KNaEuNbO<sub>5</sub> (P4/nmm, no. 129), (100)-oriented surface, thickness t = 5.6 Å by GGA-PBEsol (remark: doubtful: the gap is so narrow that the bands may be crossed or inverted) → theoretical E<sub>g</sub> 0.03 eV
Cs2RbGaF6 (Fm-3m), (110) surface, 6.5 Å film by HISS → theoretical E<sub>g</sub> 7.73 eV
Ca<sub>3</sub>PtGa<sub>3</sub>Sn<sub>2</sub> (P-62m, no. 189), (10-10)-oriented surface, thickness t = 18.7 Å by HSE → theoretical E<sub>g</sub> 0.00 eV
Sr<sub>2</sub>Pt<sub>2</sub>In (C2/c, no. 15), (100)-oriented surface, thickness t = 14.9 Å by HSE → theoretical E<sub>g</sub> 0.00 eV
Ga<sub>5</sub>N<sub>2</sub>P<sub>2</sub>As (Imm2, no. 44), (100)-oriented surface, thickness t = 3.6 Å by GAM → theoretical E<sub>g</sub> 0.55 eV
Zr<sub>2</sub>CoGe (P2<sub>1</sub>/m, no. 11), (001)-oriented surface, thickness t = 20.6 Å by HSE → theoretical E<sub>g</sub> 0.00 eV
RuInI<sub>6</sub> (C2, no. 5), atomically thin sheet, 1 ML by N12-SX → theoretical E<sub>g</sub> 1.15 eV
TmPtP (P-6m2), (11-20) surface, 4.1 Å film by r²SCAN → theoretical E<sub>g</sub> 0.00 eV